Mg2AsCl in P3m1, trigonal, (0001)-plane biaxial strain: -1.2%; GW (G₀W₀@LDA); calculated Eg (direct): 1.870 eV
NiAs-type chromium monotelluride in P63/mmc, hexagonal, (0001)-plane biaxial strain: -1%; DFT (PBEsol); average DOS within approximately ±0.2 eV of the Fermi level: 0.739 states/eV per atom; average electron speed at the Fermi level: 3.614 10⁵ m/s; spin polarisation near the Fermi level: 38.92 %; max. atomic spin moment ms: 2.973 μB; elastic strain energy: 1.664 meV/atom; average in-plane normal stress (+ tensile, − compressive): -1.167 GPa; vs experimental value: unstrained CrTe (NiAs type, P63/mmc): ordered moment = 2.45 μB (for Cr)
TiO2 (titanium dioxide) in P42/nmc, tetragonal; PET-OMat-S (machine-learned potential) (remark: doubtful: the cell is unstable against strain in DFT); single-crystal elastic constant C11: 226.8 GPa; single-crystal elastic constant C12: 324.8 GPa; single-crystal elastic constant C13: 61.91 GPa; single-crystal elastic constant C33: 141.1 GPa; single-crystal elastic constant C44: -144.5 GPa
ordered SnGe0.5Si1.5N4 in Pm, monoclinic; DFT (PBE); lattice constant a: 8.113 angstrom; lattice constant b: 3.116 angstrom; unit-cell parameter c: 8.175 angstrom; crystallographic density Dx: 4.638 g/cm3; average distance from each atom to its closest neighbor: 1.805 angstrom; β angle of the conventional unit cell: 118.7 degrees
6H-SiC in P63mc, +1.2% biaxial strain in the (11-20) plane; GFN1-xTB (tight binding); elastic strain energy: 4.562 meV/atom; average in-plane normal stress (+ tensile, − compressive): 5.300 GPa
Tb2Ni3Zn4Ga5 in Cmcm, orthorhombic; DFT (PBE); volume: 15.9 Å³/atom
SrGa2As2 in P21/c, monoclinic; DFT (PBEsol); lattice constant a: 7.242 angstrom; lattice constant b: 9.720 angstrom; unit-cell parameter c: 7.454 angstrom; crystallographic density Dx: 5.307 g/cm3; average distance from each atom to its closest neighbor: 2.614 angstrom; β angle of the conventional unit cell: 116.0 degrees; vs experimental value: SrGa2As2 (monoclinic, P2/m): density = 5.175 g/cm³ (200 K, X-ray density)
ordered In0.5Ga0.25Al0.25N in Cm, monoclinic; HSE06@PBE; calculated Eg (direct): 1.716 eV
TaGeSi in I4mm, tetragonal; DFT (PBE); crystallographic density Dx: 9.973 g/cm3; average distance from each atom to its closest neighbor: 2.735 angstrom; lattice constant a: 3.345 angstrom; unit-cell parameter c: 8.386 angstrom; average distance from the Ta site to its 10 nearest neighbors: 2.755 angstrom
PtCoNi2Ge2Si2 in Pm, monoclinic; PET-OMat-S (machine-learned potential) (remark: without LO-TO splitting); top zone-centre optical mode: 379 cm^-1
PtSTe in Cm; PBE+D3(BJ); volume: 21.2 Å³/atom
Ga4Al2P3As3 in Cm, monoclinic, ε_[010] = +3%, uniaxial; GFN1-xTB (tight binding); volume: 22.9 Å³/atom